Computed values

* BaSrBi2O2Te3 (space group Cm), fixed BaSrBi2O2Se3 cell: HSE06 lowest zone-centre optic mode frequency (negative when imaginary) 49.83 cm⁻¹
* BaPt2Cu4 (space group I4/mmm): r²SCAN crystallographic density D_x 11.40 g/cc, average nearest-neighbor distance 2.579 Å, length of lattice vector a 6.466 Å, c-axis lattice parameter 5.445 Å, mean distance between the copper site and the 11 closest atoms 2.813 Å